With r2SCAN with HSE06 band edges, we obtain for TaN on In2AsP(110) (remark: this method failed a lab check: a barrier's change between two contacts on one III–V crystal; this method failed a lab check: a barrier's change between two nitrides or other such compounds on Si or Ge) an electron barrier of -0.19 eV and a hole barrier of 0.94 eV.

With r2SCAN with HSE06 band edges, we obtain for the Pt3Sn–diamond (001) interface (remark: this method failed its lab check) an electron barrier of 4.41 eV and a hole barrier of 0.88 eV.

Calculations on Fm-3m Cu(100) on Ia-3 Y2O3(110) with r2SCAN+rVV10 with HSE06 band edges (remark: this method failed a lab check: a barrier's change between two metals on one substrate) yield an electron barrier of 2.12 eV and a hole barrier of 3.56 eV.

Calculations on Li on Si(111) with r2SCAN with HSE06 band edges yield an electron barrier of 0.25 eV and a hole barrier of 0.87 eV.

With r2SCAN+rVV10 with HSE06 band edges, we obtain for F-43m GaAs (110) contacted by Pm-3m HfRu (110) (remark: this method failed a lab check: a barrier's change between two metals on one substrate) an electron barrier of 0.51 eV and a hole barrier of 0.79 eV.

With r2SCAN with HSE06 band edges, we obtain for the Pd3Sn–CdTe (001) interface (remark: this method failed its lab check) an electron barrier of 0.45 eV and a hole barrier of 0.80 eV.

With r2SCAN with hybrid band edges, we obtain for the a-Al0.6Ca0.4O1.3–GaN interface (remark: a learned potential made the glass; this method failed a lab check: barrier for electrons) an electron barrier of 2.089 eV.

Calculations on the RuAl–ZnTe (001) interface with r2SCAN with HSE06 band edges (remark: this method failed a lab check: a barrier's change between two contacts on one III–V crystal; this method failed a lab check: a barrier's change between two nitrides or other such compounds on Si or Ge) yield an electron barrier of 1.37 eV and a hole barrier of 0.59 eV.

Calculations on F-43m ZnS (110) contacted by Fm-3m Ir (110) with r2SCAN+rVV10 with HSE06 band edges (remark: this method failed a lab check: a barrier's change between two metals on one substrate) yield an electron barrier of 1.30 eV and a hole barrier of 2.10 eV.

Calculations on the AuPb2–Ga2AsSb (001) interface with r2SCAN with HSE06 band edges (remark: this method failed its lab check) yield an electron barrier of 0.31 eV and a hole barrier of 0.10 eV.

With r2SCAN with HSE06 band edges, we obtain for HfIr3 on 6H-SiC(000-1) (remark: this method failed its lab check) an electron barrier of 0.99 eV and a hole barrier of 1.92 eV.

Calculations on the Ti3Sb–CdZnTe2 (110) interface with r2SCAN with HSE06 band edges (remark: this method failed its lab check) yield an electron barrier of 0.65 eV and a hole barrier of 0.83 eV.

With r2SCAN with HSE06 band edges, we obtain for Os on Ga2AsP(001) (remark: this method failed a lab check: a barrier's change between two contacts on one III–V crystal; this method failed a lab check: a barrier's change between two nitrides or other such compounds on Si or Ge) an electron barrier of 0.93 eV and a hole barrier of 0.88 eV.

With r2SCAN+rVV10 with HSE06 band edges, we obtain for I-4 ZnAl2Te4 (100) contacted by Pbcn FeAl3Si2 (001) (remark: this method failed a lab check: a barrier's change between two metals on one substrate) an electron barrier of 1.52 eV and a hole barrier of 0.68 eV.

With r2SCAN+rVV10 with HSE06 band edges, we obtain for Fddd SrN6 (011) contacted by Fm-3m Co (110) (remark: this method failed a lab check: a barrier's change between two metals on one substrate) an electron barrier of 2.62 eV and a hole barrier of 2.29 eV.

With r2SCAN+rVV10 with HSE06 band edges, we obtain for Fm-3m MgO (100) contacted by I4/mcm Pt3Ge (211) (remark: this method failed a lab check: a barrier's change between two metals on one substrate) an electron barrier of 3.85 eV and a hole barrier of 2.84 eV.

With r2SCAN+rVV10 with HSE06 band edges, we obtain for F-43m CdTe (100) contacted by Cmcm CaTi2O4 (001) (remark: this method failed a lab check: a barrier's change between two metals on one substrate) an electron barrier of -0.15 eV and a hole barrier of 1.44 eV.

Calculations on the LaZn4–6H-SiC (000-1) interface with r2SCAN with HSE06 band edges (remark: this method failed its lab check) yield an electron barrier of 1.75 eV and a hole barrier of 1.16 eV.

Calculations on Pnma SrZrO3 (101) contacted by Fm-3m Pd (100) with r2SCAN+rVV10 with HSE06 band edges (remark: this method failed a lab check: a barrier's change between two metals on one substrate) yield an electron barrier of 2.60 eV and a hole barrier of 2.71 eV.

Calculations on the TiIr–AlN (000-1) interface with r2SCAN with HSE06 band edges (remark: this method failed its lab check) yield an electron barrier of 2.36 eV and a hole barrier of 3.25 eV.

Calculations on P41212 SiO2 (001) contacted by Pnma CoB (001) with r2SCAN+rVV10 with HSE06 band edges (remark: this method failed a lab check: a barrier's change between two metals on one substrate) yield an electron barrier of 3.83 eV and a hole barrier of 3.73 eV.

Calculations on the Yb–6H-SiC (0001) interface with r2SCAN with HSE06 band edges (remark: this method failed its lab check) yield an electron barrier of 1.23 eV and a hole barrier of 1.68 eV.

Calculations on Cu on AlGaAs2(110) with r2SCAN with HSE06 band edges (remark: this method failed a lab check: a barrier's change between two contacts on one III–V crystal; this method failed a lab check: a barrier's change between two nitrides or other such compounds on Si or Ge) yield an electron barrier of 0.85 eV and a hole barrier of 0.89 eV.

Experimentally, Ni on InP has a Schottky barrier for electrons of 0.32 eV (300 K, n-type, highest reported value) and a Schottky barrier for holes of 1.14 eV ((100) face, 300 K, p-type, chemically etched surface, C-V). Calculations on the Ni–InP (110) interface with r2SCAN with HSE06 band edges (remark: this method failed a lab check: a barrier's change between two contacts on one III–V crystal; this method failed a lab check: a barrier's change between two nitrides or other such compounds on Si or Ge) yield an electron barrier of 0.51 eV and a hole barrier of 0.83 eV.